{"compound": "In3Pd4", "space_group": "R-3, #148", "system": "Ag on the In site (Ag_In), on 1 of 12 sublattice sites", "method": "r2SCAN+rVV10", "average DOS within approximately ±0.4 eV of the Fermi level [states/eV per atom]": 0.375}
{"compound": "Mo8P5", "space_group": "Pm", "system": "Sb substituting for P (site 3 of 5), 1 in 10", "method": "GAM", "remark": "doubtful: it includes the strain energy of another functional's geometry", "substitutional energy [eV]": 3.27}
{"compound": "Cu5Ag", "space_group": "P4/mmm, #123", "method": "DFT-LDA", "average DOS within approximately ±0.4 eV of the Fermi level [states/eV per atom]": 0.302}
{"compound": "CuY3Mg3Ge2", "space_group": "P-62m, #189", "system": "neutral H at an interstitial site (H_i), 27-atom simulation cell", "method": "r2SCAN+D3(BJ)-ATM", "average DOS within approximately ±0.4 eV of the Fermi level [states/eV per atom]": 0.362}
{"compound": "MgLaNi2Ga2", "space_group": "P-3m1", "system": "(11-20) surface, 4.2 Å film", "method": "GGA-PBEsol", "vacuum work function [eV]": 3.78}
{"compound": "Cd2Hg2STe3", "space_group": "P3m1", "system": "neutral Hg vacancy (next to 3 S and 1 Te), 32-atom cell, from the pure elements", "method": "DFT-LDA", "remark": "doubtful: it includes the strain energy of another functional's geometry", "energy of formation [eV]": 1.99}
{"compound": "PoGa2Se4", "space_group": "I4/m, #87", "method": "DFT-LDA", "orientationally averaged effective hole mass (harmonic average) [mₑ]": 0.760}
{"compound": "ordered Zr3Mo0.5W1.5", "space_group": "Amm2, #38", "method": "GGA-PBEsol", "remark": "doubtful: it relaxed to a cell whose proportions differ from the given one's by over 8%", "E_form [eV atom⁻¹]": 0.14}
{"compound": "(101) Zn5Sc4Ca surface", "space_group": "P4/mmm, #123", "system": "13.2-Å-thick slab", "method": "GGA-PBEsol", "specific surface energy [J/m^2]": 1.49}
{"compound": "AgPd4Sr", "space_group": "F-43m, #216", "method": "MS1", "average DOS within approximately ±0.4 eV of the Fermi level [states/eV per atom]": 0.608}
{"compound": "Ir3V", "space_group": "Pm-3m, #221", "system": "W on the vanadium site (W_V), on 1 of 8 sublattice sites", "method": "OFR2", "remark": "doubtful: it includes the strain energy of another functional's geometry", "substitutional energy [eV]": 0.77}
{"compound": "In2AuNi2", "space_group": "P4/mbm, #127", "method": "MACE-MPA-0 (machine-learned potential)", "elastic modulus C44 [GPa]": 38.95, "Poisson's ratio (Hill)": 0.372, "longitudinal wave speed cL in a polycrystal [km s⁻¹]": 3.447, "transverse sound velocity vt of the polycrystalline aggregate [km s⁻¹]": 1.558, "Debye temperature from elastic wave velocities [K]": 204.3}
{"compound": "CuCo", "space_group": "R3m, #160", "method": "PET-OMat-S (machine-learned potential)", "Hill-averaged shear modulus GH [GPa]": 69.48, "Young's modulus (Voigt–Reuss–Hill average) [GPa]": 182.9, "elastic modulus C11 [GPa]": 296.7, "elastic modulus C12 [GPa]": 128.0, "elastic modulus C13 [GPa]": 88.21, "elastic modulus C33 [GPa]": 293.6}
{"compound": "AsSeCl", "system": "neutral Cl vacancy in a sheet, 36-atom cell", "method": "GGA-PBEsol", "remark": "doubtful", "ionization energy [eV]": 5.17}
{"compound": "WNb2", "system": "film with its surfaces parallel to the (001) planes, ≈10 Å thick, Nb → Si substitution at the outermost Nb sites", "method": "DFT-LDA", "computed bandgap energy [eV]": 0.00}
{"compound": "hexagonal Pt2Sn3", "space_group": "P63/mmc", "system": "rhenium on the tin site (6-fold site), 4.17% Re-doped", "method": "r2SCAN meta-GGA", "average DOS within approximately ±0.4 eV of the Fermi level [states/eV per atom]": 0.295, "spin polarisation near the Fermi level [%]": 2.55, "total spin moment per cell [μ_B]": 1.678, "highest spin magnetic moment among all atomic sites [μ_B]": 1.651}
{"compound": "PdNbSi", "space_group": "Pnma, #62", "system": "Pb on the Nb site (Pb_Nb), 25% Pb doping", "method": "rVV10", "average DOS within approximately ±0.4 eV of the Fermi level [states/eV per atom]": 0.549}
{"compound": "ordered GeSb2Se0.5Te3.5", "space_group": "Pm, #6", "system": "neutral Sb-on-Ge antisite (Sb_Ge) (site 1 of 2), 28-atom host supercell, chemical potentials taken from the elemental phases", "method": "rVV10", "energy of formation [eV]": 0.33}
{"compound": "ZnTe (zinc telluride)", "measured": "band gap 2.25 eV (cubic, 300 K)", "method": "rMS-RPBEl", "computed largest energy gap near the Fermi level [eV]": 1.427, "computed energy separation between the highest filled and lowest empty states [eV]": 1.427}
{"compound": "Ga4N3P", "space_group": "R3m", "system": "neutral P vacancy, 32-atom cell", "method": "r2SCAN meta-GGA", "average DOS within approximately ±0.4 eV of the Fermi level [states/eV per atom]": 0.119}
{"compound": "MnGdGe2O7", "space_group": "Cmme, #67", "system": "Se on the O site (Se_O) (next to 2 Ge), on 1 of 28 sublattice sites", "method": "HSE06 hybrid DFT", "remark": "doubtful", "computed largest energy gap near the Fermi level [eV]": 1.948}
{"compound": "La3Rh2InGa2", "space_group": "Amm2", "method": "r2SCAN meta-GGA", "average DOS within approximately ±0.4 eV of the Fermi level [states/eV per atom]": 0.771, "Γ-point frequency of the computational cell's topmost phonon branch [cm-1]": 185.4}
{"compound": "MgZn4O5", "space_group": "Immm", "system": "(010) surface, 6.4 Å film", "method": "rigid-ion Morse (force field)", "specific surface energy [J/m^2]": 1.03}
{"compound": "BiBa2KO", "space_group": "P4/mmm, #123", "method": "HSE06 hybrid DFT", "computed largest energy gap near the Fermi level [eV]": 0.727, "computed energy separation between the highest filled and lowest empty states [eV]": 0.727}